Calculated properties

HSE06 on r²SCAN geometries run on non-crystalline InGaZnO4 formed by cooling at 270 kelvin per picosecond, Zn atom (neighbours O at 1.91 and 1.96 Å; H at 1.55 Å; nearest metal Zn at 3.03 Å; 1.55 Å from the defect) at interstitial H (charge -1; as H on metal; nearest metals Zn at 1.6 Å, Ga at 2.4 Å, Ga at 2.6 Å, Zn at 3.3 Å and Zn at 3.4 Å) (remark: such values missed their lab check; a learned potential made the glass; usually not the lowest form at this charge; includes a lasting rearrangement of the glass) finished: ⁶⁷Zn quadrupole coupling constant (C_Q) = 49.5 MHz, asymmetry ηQ of the quadrupole coupling tensor = 0.70